| compound | symmetry | system | functional | result |
|---|---|---|---|---|
| Se4 Sn2 Ta1 Te2 | C2/m | +0.5% isotropic strain within the (001) plane | HSE06+D3(BJ) | electronic DOS in a window of about ±0.2 eV centered on the Fermi energy 0.205 states/eV per atom; E_strained − E_unstrained 0.295 meV per atom; avg. in-plane stress (+ = tension) 0.340 GPa |
| WMoC2 | Amm2 | - | DFT (r2SCAN) | electronic DOS in a window of about ±0.2 eV centered on the Fermi energy 0.172 states/eV per atom |